DFT results

When Al2Pd3Ti (P-3m1) is calculated with DFT-PBEsol, the volume is 14.5 Å³/atom.
We ran DFT-PBEsol on Ga2Se3 (R-3c) (at 1 GPa) and found that its change in volume is -1.292 %.
We ran DFT (r2SCAN) on W3Ge2Si4 (Fmm2) (-0.8% biaxial strain in the (010) plane) and found that its energy relative to the unstrained cell is 3.258 meV/atom and its mean in-plane stress, positive in tension is -4.700 GPa.
We ran DFT (r2SCAN) on HgCdMgSe3 (P3m1) (-1.6% biaxial strain in the (11-20) plane) and found that its lattice constant a is 4.279 Å, its lattice constant c is 10.35 Å, its density is 5.721 g/cm³, its mean distance to the nearest neighbour is 2.603 Å, its shortest distance from Cd to its first shell of neighbours is 2.636 Å and its longest distance from Cd to its first shell of neighbours is 2.642 Å.
When NiCoSi2 (P21) (-1% uniaxial strain along [001]) is calculated with MACE-MPA-0 (machine-learned potential), the volume is 10.9 Å³/atom.
We ran DFT-PBEsol on Sn2GeTe3 (P-3m1) (remark: doubtful: it includes the strain energy of another functional's geometry) and found that its formation energy is -0.21 eV/atom.
We ran PBE+U on V2FeAuO8 (P21/m) and found that its net magnetic moment is 0.00 μB/atom.
When Pb2HfBa3O9 (P4/mmm) is calculated with DFT (r2SCAN) (remark: doubtful), the density of states within about 0.4 eV of the Fermi level is 0.032 states/eV per atom.